First-principles data

1. LiAl2S3I (Cm, No. 8): r2SCAN meta-GGA theoretical smallest direct gap 2.654 eV
2. Ba3Ag2Cd2As4 (P-3m1, No. 164), on the lattice of Ba3Au2Cd2As4: HSE06 hybrid DFT theoretical smallest direct gap 0.416 eV
3. CdZnTe2 (Pmm2, No. 25), -1% biaxial strain in the (001) plane: evGW@r2SCAN theoretical smallest direct gap 2.010 eV
4. half-Heusler TiPtGe (F-43m), +1.5% biaxial strain in the (110) plane: GLLB-SC theoretical smallest direct gap 2.083 eV
5. NaLiSO4 (I-4, No. 82): HSE06 hybrid DFT theoretical smallest direct gap 7.556 eV
6. alpha-GeTe, -0.5% biaxial strain in the (0001) plane: DD-r2SCANH theoretical smallest direct gap 0.974 eV
7. In4Ga3P7 (R3m, No. 160): HSE06 hybrid DFT theoretical smallest direct gap 1.502 eV
8. InGaS2Se (Cm, No. 8): HSE06 hybrid DFT theoretical smallest direct gap 1.457 eV
9. CaMg2NBi (P4/mmm, No. 123), on the lattice of CaMg2NSb: HSE06 hybrid DFT theoretical smallest direct gap 0.184 eV, median energy of the optical transitions 3.930 eV
10. Al5AsSb4 (R3m), +0.75% shear strain between [0001] and [11-20]: DFT-LDA theoretical smallest direct gap 0.363 eV
11. Sn2TiS3Se3 (R3): HSE06 hybrid DFT theoretical smallest direct gap 1.236 eV
12. GaAl2PBi2 (Imm2, No. 44), on the lattice of GaAl2PSb2: r2SCAN meta-GGA theoretical smallest direct gap 0.166 eV